We ran r2SCAN+rVV10 on magnesium-doped wurtzite BeO (16.7% of cation sites) (single-domain, fully relaxed Be40Mg8O48 supercell, one special quasi-random structure) (remark: not checked against measurements) and found that its piezoelectric constant d33 is 3.9 pm/V, its piezoelectric constant d31 is -1.7 pm/V, its piezoelectric constant d15 is -1.4 pm/V and its piezoelectric constant d33,f of a clamped film (along c) is 2.82 pm/V.
When Pr-doped polar orthorhombic HfO2 (Pca2₁) with Pr on 12.5% of cation sites and charge-compensating vacancies on 3.12% of O sites (cell and ions relaxed to zero stress, single Hf28Pr4O62 SQS cell, single-domain state, 1 along the long axis, 3 along P measured from the fluorite phase) is calculated with r2SCAN (remark: not checked against measurements; the polar phase is strongly distorted), the piezoelectric constant d33 is -0.7 pm/V, the piezoelectric constant d31 is -1.5 pm/V, the piezoelectric constant d32 is -1.1 pm/V, the piezoelectric constant d15 is 1.5 pm/V, the piezoelectric constant d24 is 8.8 pm/V and the piezoelectric constant d33,f of a clamped film (along c) is -1.45 pm/V.
When scandium-doped wurtzite AlN (50% of cation sites) (single-domain, fully relaxed Al24Sc24N48 supercell, one special quasi-random structure) is calculated with r2SCAN+rVV10, the piezoelectric constant d33 is 125.4 pm/V, the piezoelectric constant d31 is -41.0 pm/V, the piezoelectric constant d15 is -1.0 pm/V and the piezoelectric constant d33,f of a clamped film (along c) is 31.93 pm/V.
We ran PBEsol on polar o-Hf0.5Zr0.5O2 co-doped on the cation sublattice with La (6.25%) and P (6.25%) (cell and ions relaxed to zero stress, single Hf14Zr14La2P2O64 SQS cell, single-domain state, 1 along the long axis, 3 along P measured from the fluorite phase) (remark: not checked against measurements; the polar phase is strongly distorted; a more distorted form of the stress-free polar phase is lower; uncertain, as one strain is very soft; functionals disagree widely) and found that its piezoelectric constant d33 is -2.2 pm/V.
When wurtzite-phase Al0.75Sc0.25N in which 4.17% vacancies on the cation sublattice are compensated by 4.17% vacancies on the nitrogen sublattice (single-domain, fully relaxed Al34Sc12N46 supercell, one special quasi-random structure) is calculated with LDA, the piezoelectric constant d33 is 33.6 pm/V, the piezoelectric constant d31 is -10.3 pm/V, the piezoelectric constant d15 is -2.0 pm/V and the piezoelectric constant d33,f of a clamped film (along c) is 18.86 pm/V.
When wurtzite AlN co-doped with B (4.17% of cation sites) and Y (4.17% of cation sites) (single-domain, fully relaxed Al44B2Y2N48 supercell, one special quasi-random structure) is calculated with HSE06 (remark: the same calculation in r2SCAN+rVV10 missed its lab check), the piezoelectric constant d33 is 5.9 pm/V, the piezoelectric constant d31 is -2.5 pm/V, the piezoelectric constant d15 is -2.9 pm/V and the piezoelectric constant d33,f of a clamped film (along c) is 4.32 pm/V.
When orthorhombic Pca21 ZrO2 in which Ge occupies 12.5% of the cation sites as a cluster of neighbouring dopants (zero stress, Zr28Ge4O64 supercell, single domain, axis 1 ∥ long axis, axis 3 ∥ P (fluorite reference)) is calculated with PBEsol (remark: not checked against measurements; uncertain, as one strain is very soft), the piezoelectric constant d33 is -3.4 pm/V, the piezoelectric constant d31 is -3.8 pm/V, the piezoelectric constant d32 is -2.3 pm/V, the piezoelectric constant d15 is -8.2 pm/V and the piezoelectric constant d24 is 9.1 pm/V.
When yttrium-doped wurtzite Al0.67Sc0.33N (8.33% of cation sites) (single-domain, fully relaxed Al28Sc16Y4N48 supercell, one special quasi-random structure) is calculated with r2SCAN+rVV10 (remark: this method missed its lab check), the piezoelectric constant d33 is 27.2 pm/V, the piezoelectric constant d31 is -10.2 pm/V, the piezoelectric constant d15 is -2.9 pm/V and the piezoelectric constant d33,f of a clamped film (along c) is 13.34 pm/V.
When gadolinium-doped wurtzite GaN (8.33% of cation sites) (single-domain, fully relaxed Ga44Gd4N48 supercell, one special quasi-random structure) is calculated with PBEsol (remark: the same calculation in r2SCAN+rVV10 missed its lab check), the piezoelectric constant d33 is 4.7 pm/V, the piezoelectric constant d31 is -2.3 pm/V, the piezoelectric constant d15 is -3.7 pm/V and the piezoelectric constant d33,f of a clamped film (along c) is 3.24 pm/V.
When wurtzite AlN co-doped with Sr (25% of cation sites) and Zr (25% of cation sites) (single-domain, fully relaxed Al24Sr12Zr12N48 supercell, one special quasi-random structure) is calculated with PBEsol (remark: the same calculation in r2SCAN+rVV10 missed its lab check), the piezoelectric constant d33 is 32.8 pm/V, the piezoelectric constant d31 is -11.7 pm/V, the piezoelectric constant d15 is -6.2 pm/V and the piezoelectric constant d33,f of a clamped film (along c) is 15.63 pm/V.
We ran r2SCAN+rVV10 on Sb-doped polar orthorhombic ZrO2 (Pca2₁) with Sb on 18.8% of cation sites and charge-compensating vacancies on 4.69% of O sites (cell and ions relaxed to zero stress, single Zr26Sb6O61 SQS cell, single-domain state, 1 along the long axis, 3 along P measured from the fluorite phase) (remark: not checked against measurements; uncertain, as one strain is very soft) and found that its piezoelectric constant d33 is -1.1 pm/V, its piezoelectric constant d31 is -4.4 pm/V, its piezoelectric constant d32 is -2.6 pm/V, its piezoelectric constant d15 is -6.7 pm/V and its piezoelectric constant d24 is 6.2 pm/V.
We ran r2SCAN+rVV10 on Al-doped polar orthorhombic ZrO2 (Pca2₁) with Al on 18.8% of cation sites and charge-compensating vacancies on 4.69% of O sites (cell and ions relaxed to zero stress, single Zr26Al6O61 SQS cell, single-domain state, 1 along the long axis, 3 along P measured from the fluorite phase) (remark: not checked against measurements; the polar phase is strongly distorted; functionals disagree widely) and found that its piezoelectric constant d33 is -0.6 pm/V and its piezoelectric constant d33,f of a clamped film (along c) is -1.22 pm/V.